TiSb2P2 (space group No. 38) / GGA-PBEsol / bulk modulus B_0 78 GPa
Ba2Pd3Ga4Sn (space group No. 21), Al_Ga center (site 1 of 3), 1 in 12 / GGA-PBEsol / electronic density of states near the Fermi level (within about 0.4 eV) 0.537 states/eV per atom
Au2Ag3Zn6, (001) film, about 10 Å thick (on the ordered crystal's own axes) / HSE (remark: doubtful) / electronic density of states near the Fermi level (within about 0.2 eV) 0.243 states/eV per atom
Au5Cu, slab model of the (100) surface, about 10 Å thick, with Zn for the outermost Au / HSE / calculated energy band gap 0.00 eV
KLa2TaO6 (space group C2/m), neutral O vacancy (site 4 of 4), 40-atom cell / HSE / calculated widest band gap in the vicinity of the Fermi level 3.481 eV / calculated electronic gap between occupied and empty levels 1.673 eV
CaRh2GaSi (space group No. 129), (100) surface, 8.2 Å film / r²SCAN / mean nearest-neighbour distance 2.501 Å / extent of the slab's atomic coordinates along the surface normal 6.314 Å / smallest interatomic separation 2.304 Å
CsVI3 (space group No. 194), (10-10) surface, 20.7 Å film / PBEsol+DMFT (remark: not the ground state) / highest long-lived on-site d-electron moment in the paramagnetic (PM) phase 3.003 μB / maximum instantaneous local moment of a d shell 3.089 μB
YIr4Ge6 (space group No. 121), neutral Y_i center, 33-atom cell / HSE / electronic density of states near the Fermi level (within about 0.4 eV) 0.241 states/eV per atom
RbBeCl3 (space group No. 36), (010) surface, 20.6 Å film / DFT-LDA / ionization energy 6.72 eV
Fe3Pt (space group No. 139), (100) surface, 5.5 Å film / HISS (remark: doubtful: the run may have ended in a false, metastable or unconverged electronic or spin state) / work function φ 4.23 eV
Cs2AsTe3 (space group P21/c), neutral As vacancy, 24-atom cell / HSE / calculated widest band gap in the vicinity of the Fermi level 0.756 eV / calculated electronic gap between occupied and empty levels 0.721 eV / M_tot per cell 1 μB / largest atomic spin magnetic moment 0.190 μB
CaMg2Pt9 (space group R-3m), neutral Pt vacancy (6-fold site), 36-atom cell / r²SCAN / average nearest-neighbor outward relaxation at the defect site -0.203 Å / max. displacement of host atoms 0.454 Å
gadolinium pyrogermanate (Gd2Ge2O7) (space group No. 12), N_O center (site 3 of 3), 1 in 21 / r²SCAN / energy of substitution 5.01 eV
MgScIr2Ga2, slab model of the (11-20) surface, about 9 Å thick, with Al for the outermost Ga / HISS / work function φ 4.51 eV
Sc2VFeO6 (space group No. 14) / MACE-MPA-0 (machine-learned potential) / shear sound speed (polycrystalline) 3.673 km/s / θ_D from elastic constants 554.7 K
BaMnFeAs2 (space group No. 119), Cu_Mn center, 1 in 5 / GGA-PBEsol (remark: doubtful) / electronic density of states near the Fermi level (within about 0.4 eV) 0.726 states/eV per atom / spin polarisation near the Fermi level 3.79 % / M_tot per cell 3.222 μB / largest atomic spin magnetic moment 2.376 μB
Hf2ZrV2Se10 (space group No. 12), 2D form, 2 layers / BEEF-vdW (remark: doubtful) / spin polarisation near the Fermi level 78.85 %
La2Sc4Ge3O2 (space group No. 139), Se_O center, 1 in 6 / r²SCAN / energy of substitution 4.95 eV
PtCu3 (space group No. 221), Er_Pt center, 1 in 8 / r²SCAN (remark: doubtful: it includes the strain energy of another functional's geometry) / energy of substitution 1.18 eV
A15 V3Ge (space group Pm-3n) / HSE / calculated energy band gap 0.00 eV; vs experiment: band gap 0 eV (A15, a metal, no gap)
W2Mo13 (space group No. 2) / GGA-PBEsol / bulk modulus B_0 286 GPa
MnCoB2 (space group No. 26), (010) surface, 4.0 Å film / SevenNet-0 (machine-learned potential) / surface energy σ 2.46 J m⁻²
TiRu2Ni3Al4 (space group No. 99), (110) surface, 6.3 Å film / HSE / calculated energy band gap 0.00 eV
ordered Rb0.8K0.2H (space group No. 166) / HSE / calculated E_g^dir 3.980 eV